First-principles data

orthorhombic platinum silicide, Al-for-Si substitution, with 6.25% aluminum / PBEsol / DOS near E_F (about ±0.4 eV): 0.228 states/eV per atom
TiTaSi4 (F222), neutral vacancy on the Si sublattice (10-fold site), simulation box of 36 atoms / r²SCAN+SOC / DOS near E_F (about ±0.4 eV): 0.309 states/eV per atom
RuNiAl6 (P-6m2), neutral Ni-on-Al antisite (next to 7 Al, 1 Ni and 3 Ru), simulation box of 32 atoms / r²SCAN / DOS near E_F (about ±0.4 eV): 0.211 states/eV per atom
Bi15Sb (R3m) / PBEsol (remark: doubtful) / DOS near E_F (about ±0.4 eV): 0.223 states/eV per atom
ZrTaC2 (R-3m), neutral Ta-on-Zr antisite, simulation box of 28 atoms / LDA / DOS near E_F (about ±0.4 eV): 0.280 states/eV per atom
Sr2Sc2CAs2 (P-6m2) / r²SCAN+rVV10 / DOS near E_F (about ±0.4 eV): 0.209 states/eV per atom
Pt2Ni2GeSi3 (P4mm), Sb substituting for Si (next to 4 Ge, 5 Ni and 1 Pt), under -2% of biaxial strain in the (001) plane, 1 in 12 / PBE / DOS near E_F (about ±0.4 eV): 0.350 states/eV per atom
FePtPdNi (Pmmm) / PBE / DOS near E_F (about ±0.4 eV): 0.951 states/eV per atom / spin polarization near the Fermi level: -53.83 % / largest single-site spin moment (m_max): 3.185 μ_B
L12 LaSn3 (Pm-3m), Y substituting for La, 1 in 8 / r²SCAN / DOS near E_F (about ±0.4 eV): 0.530 states/eV per atom
TiSi (Cmmm), neutral Ti vacancy, 32-atom cell / PBEsol / DOS near E_F (about ±0.4 eV): 0.644 states/eV per atom
Ni3AgAl6 (P-3m1) / PBE / DOS near E_F (about ±0.4 eV): 0.240 states/eV per atom / formation energy referenced to the P-3m1 phases of Ag2Al3 and Ni2Al3: 17.71 meV per atom
AuSb2 (Pa-3), Ge substituting for Sb, 1 in 16 / PBE / DOS near E_F (about ±0.4 eV): 0.439 states/eV per atom
ordered W0.5Mo0.5 (P4/mmm), neutral Mo-on-W antisite, (001)-oriented, in-plane biaxial strain of +0.75%, supercell size 32 atoms / PBE / DOS near E_F (about ±0.4 eV): 0.556 states/eV per atom
Ti2HfCN2 (P3m1) / SCAN / DOS near E_F (about ±0.4 eV): 0.335 states/eV per atom
A15 Nb3Ge (Pm-3n), Bi substituting for Ge, 1 in 8 / rev-vdW-DF2 (remark: doubtful) / DOS near E_F (about ±0.4 eV): 0.975 states/eV per atom
TiSi2TaC4 (P3m1), neutral O interstitial, 32-atom cell / PBE / DOS near E_F (about ±0.4 eV): 0.172 states/eV per atom
ScIrAs (P31m), neutral vacancy on the As sublattice (next to 6 Ir and 3 Sc), simulation box of 27 atoms / r²SCAN / DOS near E_F (about ±0.4 eV): 0.375 states/eV per atom
ordered TaTe1.5S0.5 (P3m1) / r²SCAN / DOS near E_F (about ±0.4 eV): 0.545 states/eV per atom
ordered W0.5Mo0.5Ru3 (P-6m2), neutral vacancy on the Ru sublattice (site 1 of 2), simulation box of 24 atoms / RPBE / DOS near E_F (about ±0.4 eV): 1.014 states/eV per atom
LaZn3Pb2 (P6/mmm) / PBEsol+D3(BJ) (remark: doubtful) / DOS near E_F (about ±0.4 eV): 0.532 states/eV per atom
Hf3ZrC3N (R3m), P substituting for C (site 3 of 3), 1 in 12 / AM05 / DOS near E_F (about ±0.4 eV): 0.194 states/eV per atom
ZrTiTe2P, nanosheet / r²SCAN / DOS near E_F (about ±0.4 eV): 0.381 states/eV per atom
ordered Ge0.875Si0.125 (R3), neutral vacancy on the Ge sublattice (site 2 of 3), simulation box of 32 atoms / PBE / DOS near E_F (about ±0.4 eV): 0.220 states/eV per atom
L21 Ni2ZnGe, neutral Ni-on-Zn antisite, simulation box of 32 atoms / r²SCAN / DOS near E_F (about ±0.4 eV): 0.494 states/eV per atom
Ru2RhPt (P3m1) / r²SCAN / DOS near E_F (about ±0.4 eV): 1.142 states/eV per atom
CoNiCu2 (Cm) / r²SCAN / DOS near E_F (about ±0.4 eV): 0.738 states/eV per atom / spin polarization near the Fermi level: -57.76 % / largest single-site spin moment (m_max): 2.039 μ_B
NbMoS2Se2 (P-6m2), P substituting for S, 1 in 8 / r²SCAN+D3(BJ) (remark: doubtful) / DOS near E_F (about ±0.4 eV): 0.400 states/eV per atom
CuGaS2 (Pmn21), Ge substituting for Ga, 25% Ge / PBEsol+D3(BJ)+SOC (remark: doubtful) / DOS near E_F (about ±0.4 eV): 0.214 states/eV per atom
rock-salt LaAs (Fm-3m), Ca substituting for La, 6.25% Ca / PBE / DOS near E_F (about ±0.4 eV): 0.212 states/eV per atom
NbWS4 (P-6m2), neutral W-on-Nb antisite, 24-atom cell / optB88-vdW / DOS near E_F (about ±0.4 eV): 0.287 states/eV per atom
Ti4FeCo3 (Im-3m) / r²SCAN / DOS near E_F (about ±0.4 eV): 0.536 states/eV per atom / spin polarization near the Fermi level: 56.66 % / largest single-site spin moment (m_max): 1.506 μ_B
alpha-SnO (P4/nmm) / rVV10 / DOS near E_F (about ±0.4 eV): 0.027 states/eV per atom